HSE06-D3(BJ)//r2SCAN+rVV10 with a CCSD(T) cluster correction run on α-cristobalite SiO2(101) with 4.9 single silanols per nm², etch step (*NH)2(*O)SiF + H(g) → (*NH)2SiHF + *O• (H• breaking the Si-O back bond, from the Si side; NH in place of two of the site's O neighbours), 1.63 nm² cell (remark: this method missed its lab check on barriers; a lower path may exist; semilocal DFT tends to lower or remove radicals' barriers; the saddle may be that of another motion) finished: E(TS) − E(adsorbed reactants) = 2.36 eV, barrier height relative to the separated reactants = 2.32 eV, reverse barrier (from the adsorbed state) = 1.53 eV, E_a,overall (largest value of later-state energy minus earlier-state energy) = 2.36 eV
HSE06-D3(BJ)//r2SCAN+rVV10 run on silicon (100)-(2×1) with a single chlorine on each dimer atom, etch step F(g) → F (on its neighbour Si), with the surface's Si-Si (the named bond) parted (the first reaction of F• near the Si-Si dimer bond of (*Si)2(*SiCl)SiCl), simulation cell with a 1.18 nm² cross-section parallel to the surface (remark: this method missed its lab check on barriers; a barrierless path may exist; a lower path may exist; another bond may react more easily; its electronic state is in doubt; semilocal DFT tends to lower or remove radicals' barriers; the etchant has already bound at the start; the saddle may be that of another motion) finished: E_a from an intermediate = 0.47 eV, TS energy relative to separated reactants = -1.89 eV, overall barrier height, max(E_j − E_i) for state j after state i = 0.47 eV
HSE06-D3(BJ)//r2SCAN+rVV10 with a ωB97M-V cluster correction run on H-terminated Ge(110) (one H per surface Ge atom), etch step (*Ge)(*GeH)2GeF + HF(g) → (*GeH)2GeF2 + *GeH (HF breaking the Ge-Ge back bond), computational cell spanning 1.36 nm² in the surface plane (remark: r2SCAN+rVV10 missed its lab check on barriers) finished: E(TS) − E(adsorbed reactants) = 1.95 eV, barrier height relative to the separated reactants = 1.57 eV, backward barrier = 1.59 eV
HSE06-D3(BJ)//r2SCAN+rVV10 run on amorphous Si3N4 slab bearing 4.3 NH2 and 4.3 NH per square nanometer of surface, etch step (*N)SiF3 + HF(g) + HF(g) → *NH + HF(g) + SiF4(g) (HF breaking the last Si-N back bond, with a second HF as the proton's relay; once the site has reacted with 2 HF; the site also has a dative bond to *NH2), 1.16 nm² surface cell, reaction at Si breaking its 1.73 Å bond, initial-state bond distances 1.61, 1.61, 1.63 Å (F) and 1.73, 2.15 Å (N) (remark: r2SCAN+rVV10 missed its lab check on barriers; a barrierless path may exist; a higher saddle may lie on the way; its edge-sharing tetrahedra may be unusually reactive; one patch of a glass that a learned potential made; one site of one small amorphous model; the relay never takes the proton; the saddle covers only part of the step; the surface is metastable, as it has a lower form) finished: E(TS) − E(adsorbed reactants) = 1.53 eV, barrier height relative to the separated reactants = 0.14 eV, activation energy E_a of the reverse reaction from an intermediate = 1.72 eV
RPBE//r2SCAN+rVV10 run on unterminated a-Al2O3 slab, etch step *OH + *OH → *O + H2O(g) (H2O forming from OH and a neighbouring OH; once the site has reacted with 2 HCl), reactive O starting with H, Al, Al, Al neighbours at 0.97, 1.85, 1.88, 2.40 Å, losing its 0.97 Å bond, 1.11 nm² simulation cell (remark: not checked against measurements; one patch of a glass that a learned potential made; the initial surface may have a lower form) finished: activation energy = 1.25 eV, reverse barrier height measured from the adsorbed product state = 0.07 eV